Computed values

Ag<sub>3</sub>BS<sub>3</sub> (R3c, no. 161); DFT-r2SCAN; energy of formation: -0.24 eV/atom
Mn<sub>4</sub>Co<sub>4</sub>Ni<sub>4</sub>GeSi<sub>3</sub> (P-43m, no. 215); DFT-r2SCAN; density: 7.61 g/cm³; energy above competing phases: 43 meV/atom; cohesive energy: 4.68 eV/atom; states at Fermi level: 0.31 per eV per atom
Ba<sub>5</sub>Bi<sub>2</sub>Te<sub>2</sub> (R3, no. 146); r2SCAN+rVV10; volume: 42.8 Å³/atom
beta-Zn<sub>2</sub>V<sub>2</sub>O<sub>7</sub> (C2/m, no. 12); r2SCANh; computed least direct gap: 3.59 eV; density: 4.31 g/cm³; energy above competing phases: 24 meV/atom